DFT results

Task: estimate the r2SCAN result for a Ta_Al center in sapphire (Al2O3) (charge +2) (remark: such values missed their lab check, which had only other elements).
Answer: initial-state Al 2p binding-energy shift from the perfect crystal (one atom 2.8 Å from the defect's centre) 1.12 eV, initial-state Al 2p binding-energy shift from the perfect crystal (mean over 3 atoms 2.9 Å from the defect's centre) 0.99 eV and initial-state Al 2p binding-energy shift from the perfect crystal (mean over 2 atoms 3.3 Å from the defect's centre) 0.80 eV

Task: estimate the r2SCAN result for a Ca_Al center in wurtzite AlN (charge -1) (remark: such values missed their lab check, which had only other elements).
Answer: initial-state Al 2p binding-energy shift from the perfect crystal (mean over 3 atoms 3.1 Å from the defect's centre) -0.62 eV, initial-state Al 2p binding-energy shift from the perfect crystal (mean over 6 atoms 3.2 Å from the defect's centre, the lower in value of 2 sorts there) -0.66 eV and initial-state Al 2p binding-energy shift from the perfect crystal (mean over 3 atoms 3.2 Å from the defect's centre, the higher in value of 2 sorts there) -0.56 eV

Q: What does r2SCAN give for a H_i center in rhombohedral AlLaO3 (charge +1) (remark: such values missed their lab check, which had only other elements)?
A: The initial-state Al 2p binding-energy shift from the perfect crystal (one atom 2.0 Å from the defect's centre) is 0.36 eV, the initial-state Al 2p binding-energy shift from the perfect crystal (one atom 2.4 Å from the defect's centre) is 0.22 eV, the initial-state La 3d binding-energy shift from the perfect crystal (mean over 2 atoms 2.4 Å from the defect's centre) is 0.06 eV, the initial-state La 3d binding-energy shift from the perfect crystal (one atom 3.3 Å from the defect's centre, the lower in value of 2 sorts there) is 0.16 eV, the initial-state La 3d binding-energy shift from the perfect crystal (one atom 3.3 Å from the defect's centre, the higher in value of 2 sorts there) is 0.23 eV and the initial-state Al 2p binding-energy shift from the perfect crystal (one atom 3.4 Å from the defect's centre) is 0.22 eV.